| Formula | Functional | Remark | Barrier to pass through the sheet from where it lands [eV] |
|---|---|---|---|
| Fe adatom on freestanding h-BN monolayer with a one-ring, six-atom pore, 6 rim atoms each bonded to one H | HSE06+rVV10 on r2SCAN+rVV10 geometries | not checked against measurements; assumes that the spin changes freely | 1.02 |